Calculated properties

GAM run on ordered PdTeI0.5Br1.5 (space group Pm) (remark: doubtful: it includes the strain energy of another functional's geometry) finished: ΔH_mix relative to PdTeI2 (P21/m) and PdTeBr2 (P21/m) = -1.876 meV atom⁻¹
r2SCAN meta-GGA run on K2H6SiO6 (space group R-3) finished: conduction-band effective mass = 0.46 m₀
r2SCAN meta-GGA run on Ti2WCu (space group P4/mmm) finished: lattice parameter a = 3.180 Å, cell parameter along the c axis = 6.029 Å, density = 9.345 g/cc, nearest-neighbor distance averaged over all atoms = 2.701 Å
r2SCAN meta-GGA run on thallium tin gallium fluoride (TlSnGaF6) (space group P3) finished: theoretical Eg^dir = 4.755 eV